CH₃CH₂I* dissociation to C₂H₅* and I* on Ru(0001) with 1.9 preadsorbed methylcyclopentadienyl groups per nm², 1.59 nm² cell by harmonic transition-state theory on r2SCAN+rVV10//rev-vdW-DF2 (remark: the same calculation in rev-vdW-DF2 missed its lab check on clean surfaces' barriers; further bonds break past the saddle) → log10(k1/s⁻¹), forward step, T = 200 °C 12.0, log10(k1/s⁻¹), forward step, T = 300 °C 12.1, log10(k1/s⁻¹), forward step, T = 400 °C 12.2, log10(k_rev/s⁻¹) at 300 °C, per site at unit coverages -4.3
the reaction HCOOH* → HCO* + OH* on Rh(111) precovered with 1.9 (EtCp) per nm², 1.57 nm² cell by harmonic transition-state theory on optB88-vdW//rev-vdW-DF2 (remark: the same calculation in rev-vdW-DF2 missed its lab check on clean surfaces' barriers) → log10(k1/s⁻¹), forward step, T = 200 °C 8.6, log10(k1/s⁻¹), forward step, T = 300 °C 9.3, log10(k1/s⁻¹), forward step, T = 400 °C 9.7, log10(k_rev/s⁻¹) at 300 °C, per site at unit coverages 7.7
the reaction Al(CH3)F2* → Al(CH3)F* + F* on Pt(111) by harmonic transition-state theory on RPBE//rev-vdW-DF2 (remark: a bond is so stretched that an adsorbate may be little more than its pieces) → log10(k1/s⁻¹), forward step, T = 200 °C -3.3, log10(k1/s⁻¹), forward step, T = 300 °C -0.6, log10(k1/s⁻¹), forward step, T = 400 °C 1.3, log10(k_rev/s⁻¹) at 300 °C, per site at unit coverages 12.6
the reaction CH2CH2N(CH2)CH2* → CH2CHN(CH2)CH2* + H* on Al-terminated Ni2Al3(10-11) by harmonic transition-state theory on r2SCAN+rVV10//rev-vdW-DF2 (remark: the same calculation in rev-vdW-DF2 missed its lab check on barriers) → log10(k1/s⁻¹), forward step, T = 200 °C 3.5, log10(k1/s⁻¹), forward step, T = 300 °C 5.2, log10(k1/s⁻¹), forward step, T = 400 °C 6.4, log10(k_rev/s⁻¹) at 300 °C, per site at unit coverages 4.5
SiBrI₂* decomposition to SiI₂* + Br* on the Si termination of C49-TiSi₂(021) in the a < c < b cell setting by harmonic transition-state theory on RPBE//rev-vdW-DF2 (remark: the surface itself rearranges; an adsorbate has partly split) → log10(k1/s⁻¹), forward step, T = 200 °C 8.0, log10(k1/s⁻¹), forward step, T = 300 °C 8.8, log10(k1/s⁻¹), forward step, T = 400 °C 9.5
reaction Mo(CH2CHCH2)Cp(CO)2* + O* → Mo(CH2CHCH2)(CO)2* + cyclo[CH(O)CHCHCHCH]* on Mo(110) precovered with 4.6 O per nm², 1.75 nm² cell by harmonic transition-state theory on r2SCAN+rVV10//rev-vdW-DF2 (remark: the same calculation in rev-vdW-DF2 missed its lab check on clean surfaces' barriers; the barrier may be too low, as DFT didn't follow the whole path; DFT didn't follow the whole path; may be too fast, as any rise to the separated fragments isn't counted) → log₁₀(k1/s⁻¹), forward step, per site with θ = 1 for each adsorbed reactant, T = 200 °C -28.0, log₁₀(k1/s⁻¹), forward step, per site with θ = 1 for each adsorbed reactant, T = 300 °C -20.9, log₁₀(k1/s⁻¹), forward step, per site with θ = 1 for each adsorbed reactant, T = 400 °C -15.9
step CHCHCCC* → CHCHC* + C2* on the (001) surface of η2-CuAl (b < c < a) with Al/Cu termination by harmonic transition-state theory on rev-vdW-DF2 (remark: this method missed its lab check on barriers; the surface itself rearranges) → log10(k1/s⁻¹), forward step, T = 200 °C -2.5, log10(k1/s⁻¹), forward step, T = 300 °C 0.2, log10(k1/s⁻¹), forward step, T = 400 °C 2.1, log10(k_rev/s⁻¹) at 300 °C, per site at unit coverages 7.9
the reaction CH3NH2* → CH3NH* + H* on Mo/Si-terminated tetragonal MoSi2(110) by harmonic transition-state theory on rev-vdW-DF2 (remark: this method missed its lab check on barriers) → log10(k1/s⁻¹), forward step, T = 200 °C 0.0, log10(k1/s⁻¹), forward step, T = 300 °C 2.3, log10(k1/s⁻¹), forward step, T = 400 °C 3.9, log10(k_rev/s⁻¹) at 300 °C, per site at unit coverages 2.4, log₁₀ of the surface reaction probability per collision from the gas phase at 300 °C -3.0
the reaction cyclo[C(CH3)(SiI)CHCHCHCH]* → cyclo[C(CH3)(Si)CHCHCHCH]* + I* on Sc/Si-terminated ScSi(010) (axes c < a < b) by harmonic transition-state theory on optB88-vdW//rev-vdW-DF2 (remark: the same calculation in rev-vdW-DF2 missed its lab check on barriers) → log10(k1/s⁻¹), forward step, T = 200 °C 12.4, log10(k1/s⁻¹), forward step, T = 300 °C 12.4, log10(k1/s⁻¹), forward step, T = 400 °C 12.4, log10(k_rev/s⁻¹) at 300 °C, per site at unit coverages -9.9
the reaction CH3CH2CH2CH* → CH3CH2CH2C* + H* on Al/Ru-terminated RuAl(110) by harmonic transition-state theory on r2SCAN+rVV10//rev-vdW-DF2 (remark: the same calculation in rev-vdW-DF2 missed its lab check on barriers; no saddle was found on the path; the slab's lower magnetic state isn't used) → log10(k1/s⁻¹), forward step, T = 200 °C 11.5, log10(k1/s⁻¹), forward step, T = 300 °C 12.0, log10(k1/s⁻¹), forward step, T = 400 °C 12.3, log10(k_rev/s⁻¹) at 300 °C, per site at unit coverages 3.1
the reaction CH3C(CH3)NH* → CH3C(CH3)N* + H* on Al-terminated NiAl(100) by harmonic transition-state theory on optB88-vdW//rev-vdW-DF2 (remark: the same calculation in rev-vdW-DF2 missed its lab check on barriers) → log10(k1/s⁻¹), forward step, T = 200 °C 0.8, log10(k1/s⁻¹), forward step, T = 300 °C 3.3, log10(k1/s⁻¹), forward step, T = 400 °C 5.1, log10(k_rev/s⁻¹) at 300 °C, per site at unit coverages -1.6, log₁₀ of the surface reaction probability per collision from the gas phase at 300 °C 0.0
CH₂(ads) → CH(ads) + H(ads) on Ti₅Si₃(0001) with mixed Si/Ti termination by harmonic transition-state theory on RPBE//rev-vdW-DF2 (remark: the program warned about an electronic state) → log10(k1/s⁻¹), forward step, T = 200 °C 8.2, log10(k1/s⁻¹), forward step, T = 300 °C 9.0, log10(k1/s⁻¹), forward step, T = 400 °C 9.5, log10(k_rev/s⁻¹) at 300 °C, per site at unit coverages 0.0
SiH₃SiHSiH₃–H bond-breaking step Si₃H₈* → SiH₃SiHSiH₃* + H* on Si-terminated NiSi₂(111) with 7.8 CO nm⁻² preadsorbed, 1.15 nm² cell by harmonic transition-state theory on RPBE//rev-vdW-DF2 (remark: the surface itself rearranges; the layer rearranges into a lower form than its reference; an adsorbed state may be short-lived; the layer has a lower arrangement that the search missed; counts from the reactant's rearranged layer; the top may be too high, as its layer is in a higher form than the reactant's; the layer is metastable; the reactant is unbound in this method, so this means little) → log10(k1/s⁻¹), forward step, T = 200 °C -1.2, log10(k1/s⁻¹), forward step, T = 300 °C 1.0, log10(k1/s⁻¹), forward step, T = 400 °C 2.6
decomposition of SiH₂Cl₂* to SiHCl₂* + H* over silicon-terminated tetragonal WSi₂(112) with preadsorbed bromine (6.4 atoms/nm²), 1.24 nm² cell by harmonic transition-state theory on r2SCAN+rVV10//rev-vdW-DF2 (remark: the same calculation in rev-vdW-DF2 missed its lab check on clean surfaces' barriers; the surface itself rearranges; an adsorbed state may be short-lived; the layer has a lower arrangement that the search missed; the barrier may be too high, as the path starts above the reactants' lowest state; the layer rearranges into a higher form than its reference, and a lower one may exist) → log10(k1/s⁻¹), forward step, T = 200 °C -6.5, log10(k1/s⁻¹), forward step, T = 300 °C -3.3, log10(k1/s⁻¹), forward step, T = 400 °C -1.0
surface reaction Ir(hfac)(CO)₂* -> Ir(hfac)(CO)* + CO* over the (111) facet of Ir precovered with 7.4 Si per nm², 1.61 nm² cell, hfac: hexafluoroacetylacetonate by harmonic transition-state theory on rev-vdW-DF2 (remark: this method missed its lab check on clean surfaces' barriers; the surface itself rearranges; the barrier may be too high, as the path starts above the reactants' lowest state; may be too fast, as any rise to the separated fragments isn't counted) → log10(k1/s⁻¹), forward step, T = 200 °C -4.5, log10(k1/s⁻¹), forward step, T = 300 °C -1.2, log10(k1/s⁻¹), forward step, T = 400 °C 1.2
reaction HfH(cyclo[CCHCHCHCH])CpCl* → Hf(cyclo[CCHCHCHCH])CpCl* + H* on Hf/N-terminated HfN(100) by harmonic transition-state theory on RPBE//rev-vdW-DF2 → log10(k1/s⁻¹), forward step, T = 200 °C 6.4, log10(k1/s⁻¹), forward step, T = 300 °C 7.6, log10(k1/s⁻¹), forward step, T = 400 °C 8.5, log10(k_rev/s⁻¹) at 300 °C, per site at unit coverages 10.3
surface reaction Al(CH₃)₂ClF* + ZrF₃* → Zr(CH₃)F₃* + Al(CH₃)ClF* on Al-terminated D0_23-ZrAl₃(110) by harmonic transition-state theory on RPBE//rev-vdW-DF2 (remark: the saddle is only one stage's, and another may be higher; the barrier may be too low, as DFT didn't follow the whole path; DFT didn't follow the whole path) → log₁₀(k1/s⁻¹), forward step, per site with θ = 1 for each adsorbed reactant, T = 200 °C -0.4, log₁₀(k1/s⁻¹), forward step, per site with θ = 1 for each adsorbed reactant, T = 300 °C 1.8, log₁₀(k1/s⁻¹), forward step, per site with θ = 1 for each adsorbed reactant, T = 400 °C 3.3, log10(k_rev/s⁻¹) at 300 °C, per site at unit coverages -0.1
SiCl₃–Cl bond-breaking step SiCl₄* → SiCl₃* + Cl* on Si-terminated CoSi₂(111) with 1.8 PF₃ nm⁻² preadsorbed, 1.12 nm² cell by harmonic transition-state theory on rev-vdW-DF2 (remark: this method missed its lab check on clean surfaces' barriers; may be too fast, as any rise to the separated fragments isn't counted) → log10(k1/s⁻¹), forward step, T = 200 °C -0.9, log10(k1/s⁻¹), forward step, T = 300 °C 1.5, log10(k1/s⁻¹), forward step, T = 400 °C 3.1, log10 of the unblocked reaction probability per gas-surface encounter at 300 °C (no blocking by the layer) -10.3
H elimination from cyclo[C(CH₃)CH₂CH₂CH₂CH₂]* to cyclo[C(CH₃)CH₂CH₂CH₂CH]* + H* on HfSi(210) with Si termination (axes b < c < a) by harmonic transition-state theory on optB88-vdW//rev-vdW-DF2 (remark: the same calculation in rev-vdW-DF2 missed its lab check on barriers) → log10(k1/s⁻¹), forward step, T = 200 °C 9.8, log10(k1/s⁻¹), forward step, T = 300 °C 10.5, log10(k1/s⁻¹), forward step, T = 400 °C 11.0, log10(k_rev/s⁻¹) at 300 °C, per site at unit coverages 8.1
cleavage of HCHO* into HCO* and H* on the Al/Cu-terminated (101) surface of θ-phase CuAl₂ by harmonic transition-state theory on r2SCAN+rVV10//rev-vdW-DF2 (remark: the same calculation in rev-vdW-DF2 missed its lab check on barriers) → log10(k1/s⁻¹), forward step, T = 200 °C 2.5, log10(k1/s⁻¹), forward step, T = 300 °C 4.4, log10(k1/s⁻¹), forward step, T = 400 °C 5.7, log₁₀ of the surface reaction probability per collision from the gas phase at 300 °C 0.0
the reaction RhCl(CO)2* → Rh(CO)2* + Cl* on Si-terminated MnP-type RhSi(011) (axes b < a < c) precovered with 20.2 Rh per nm², 1.58 nm² cell by harmonic transition-state theory on optB88-vdW//rev-vdW-DF2 (remark: the same calculation in rev-vdW-DF2 missed its lab check on clean surfaces' barriers; the surface itself rearranges; an adsorbed state may be short-lived; it may split as it lands; may be too fast, as any rise to the separated fragments isn't counted) → log10(k1/s⁻¹), forward step, T = 200 °C 10.7, log10(k1/s⁻¹), forward step, T = 300 °C 10.8, log10(k1/s⁻¹), forward step, T = 400 °C 11.0
reaction Si₂Cl₆* → SiCl₂SiCl₃* + Cl* on Co/Si-terminated CoSi(100) precovered with 1.9 (Cp) per nm², 1.56 nm² cell by harmonic transition-state theory on r2SCAN+rVV10//rev-vdW-DF2 (remark: the same calculation in rev-vdW-DF2 missed its lab check on clean surfaces' barriers; the slab's lower magnetic state isn't used; may be too fast, as any rise to the separated fragments isn't counted) → log10(k1/s⁻¹), forward step, T = 200 °C 11.1, log10(k1/s⁻¹), forward step, T = 300 °C 11.4, log10(k1/s⁻¹), forward step, T = 400 °C 11.6, log10 of the unblocked reaction probability per gas-surface encounter at 300 °C (no blocking by the layer) 0.0
splitting of Ni(CO)₃* into co-products Ni(CO)₂* and CO* on the (111) face of nickel by harmonic transition-state theory on optB88-vdW//rev-vdW-DF2 (remark: the same calculation in rev-vdW-DF2 missed its lab check on barriers; no saddle was found on the path) → log10(k1/s⁻¹), forward step, T = 200 °C 13.0, log10(k1/s⁻¹), forward step, T = 300 °C 13.1, log10(k1/s⁻¹), forward step, T = 400 °C 13.1
reaction Ta(N(CH3)2)5(NH)* → Ta(HN(CH3)2)(N(CH3)2)4N* on N-terminated ε-TaN(10-11) by harmonic transition-state theory on RPBE//rev-vdW-DF2 (remark: only an estimate, as no saddle converged) → log10(k1/s⁻¹), forward step, T = 200 °C 5.5, log10(k1/s⁻¹), forward step, T = 300 °C 7.0, log10(k1/s⁻¹), forward step, T = 400 °C 8.1, log10 kb(300 °C) in s⁻¹, backward reaction 2.8